Computed values

## slab model of the orthorhombic Pca21 ZrO₂ (111) surface (free-standing, 6 cation layers), polar axis c, 1×2 cell, with 2 × (OH⁻ added on the positive face and H⁺ added on the negative face), doped with 2 Y for Zr and 1 O vacancy per 92 Å² cell, dopants in the outermost cation layer at the polarization's negative face
r2SCAN+rVV10 results
remark: this method missed its lab check; includes a lasting rearrangement of the host
Y segregation energy relative to the slab centre (negative if favourable): -1.133 eV per Y